{"compound": "AgTa₄S₈", "space_group": "P6₃/mmc", "method": "r²SCAN", "volume [Å³ per atom]": 20.0}
{"compound": "NbCo₃Al₂", "space_group": "P4/mmm", "method": "r²SCAN", "elastic constant (C11) [GPa]": 260, "elastic constant (C12) [GPa]": 79.4, "elastic constant (C13) [GPa]": 125, "elastic constant (C33) [GPa]": 281, "elastic constant (C44) [GPa]": 143, "elastic constant (C66) [GPa]": 117}
{"compound": "Ba₃Hf₂O₇", "space_group": "I4/mmm", "method": "r²SCAN", "mean Bader basin volume (Ba) [Å³]": 23.4, "mean Bader basin volume (Hf) [Å³]": 9.8, "mean Bader basin volume (O) [Å³]": 14.3}
{"compound": "Sr2PdTiO6", "space_group": "P21/c", "method": "HSE06", "calculated least direct gap [eV]": 2.36, "calculated band gap with spin-orbit coupling [eV]": 2.32}
{"compound": "manganese(II) tantalate", "space_group": "P3̄1m", "method": "r2SCAN+U", "energy above hull [meV/atom]": 63, "density [g/cm³]": 7.82, "formation energy with spin-orbit coupling [eV/atom]": -2.936, "measured": "MnTa2O6 (manganotantalite, Pbcn): density = 8.003 g/cm³ (given as specific gravity)"}
{"compound": "Cs₂Rh₃S₄", "space_group": "Fmmm", "method": "r2SCAN+rVV10 shifted to the HSE06 gap", "calculated onset above band gap [eV]": 0.78, "onset of direct absorption at 10 per μm [eV]": 2.46, "direct absorption at 589 nm [per μm]": 1.7, "efficiency of an ideal solar cell 0.5 μm thick by direct absorption [%]": 12.9}
{"compound": "C₄H₁₆Br₃CeO₄", "space_group": "P1̄", "method": "r2SCAN+rVV10", "gap slope with pressure [meV/GPa]": -10.1, "calculated gap slope with log volume [eV]": 0.13, "calculated least direct gap slope with log volume [eV]": 0.09, "hydrostatic bulk modulus [GPa]": 12.9}
{"compound": "Sc₂Ni₉In", "space_group": "R3̄m", "method": "r²SCAN", "volume [Å³ per atom]": 12.9}
{"compound": "Rb₃Ag₂CoF₉", "space_group": "C2/m", "method": "r2SCAN+U", "volume [Å³ per atom]": 16.0}
{"compound": "Nb₂W₃B₂", "space_group": "C2/m", "method": "r²SCAN", "states at the Fermi level [per eV per atom]": 0.34}
{"compound": "Pb₂PoI₂", "space_group": "R3̄m", "method": "r2SCAN+rVV10 shifted to the HSE06 gap", "refractive index at 589 nm (across c)": 4.24, "refractive index at 589 nm (along c)": 3.88}
{"compound": "Fr₂UF₇", "space_group": "C2/c", "method": "HSE06", "calculated band gap [eV]": 3.49}
{"compound": "LaAgP₂Se₆", "space_group": "P3̄1c", "method": "r2SCAN+rVV10", "electron effective mass [electron masses]": 1.00}
{"compound": "PtBe5", "space_group": "F-43m", "method": "r²SCAN", "formation energy [eV per atom]": -0.48}
{"compound": "Mg₃In₂Ga₂", "space_group": "P1̄", "method": "r²SCAN", "elastic constant (C11) [GPa]": 80.1, "elastic constant (C12) [GPa]": 28.2, "elastic constant (C13) [GPa]": 31.6, "elastic constant (C22) [GPa]": 61.0, "elastic constant (C23) [GPa]": 42.5, "elastic constant (C33) [GPa]": 84.1}
{"compound": "ScMn₆As₄", "space_group": "P6̄m2", "method": "r²SCAN", "resistivity times mean free path along worst axis [×10⁻¹⁶ Ω m²]": 38.7, "spin polarisation of current [%]": 8}
{"compound": "Zr3Ti2Rh3", "space_group": "Immm", "method": "r²SCAN", "nearest neighbours (Ti–Rh) [Å]": 2.76, "nearest neighbours (Zr–Rh) [Å]": 2.80}
{"compound": "In₄B₆O₁₅", "space_group": "R3", "method": "r²SCAN", "mean Bader basin volume (In) [Å³]": 11.6, "mean Bader basin volume (B) [Å³]": 1.6, "mean Bader basin volume (O) [Å³]": 15.9}
{"compound": "Eu3BN3", "space_group": "P4/mmm", "method": "HSE06", "calculated band gap [eV]": 0.00}
{"compound": "LaPr₂SmO₄Se₃", "space_group": "Amm2", "method": "r²SCAN", "volume [Å³ per atom]": 20.4}
{"compound": "FeIn2Se4", "space_group": "I-4", "method": "r2SCAN+rVV10", "volume [Å³ per atom]": 27.0}
{"compound": "barium metatantalate", "space_group": "Pbam", "method": "r²SCAN", "electron mass (along c) [m_e]": 0.90, "electron mass (along b) [m_e]": 2.6, "electron mass (along a) [m_e]": 3.9}
{"compound": "3R-molybdenum sulfoselenide", "space_group": "R3m", "method": "r2SCAN+rVV10", "field gradient Vzz (S) [×10²¹ V/m²]": -5.21, "field gradient's asymmetry (S)": 0.00, "quadrupole coupling size (S) [MHz]": 8.74, "highest NQR line (S) [MHz]": 4.37}
{"compound": "SrZrGe₂O₇", "space_group": "C2", "method": "r2SCAN shifted to the HSE06 gap", "refractive index at long wavelengths": 1.80, "electronic permittivity": 3.23, "refractive index at 589 nm": 1.82, "birefringence at long wavelengths": 0.040, "birefringence at 589 nm": 0.042, "Abbe number": 46}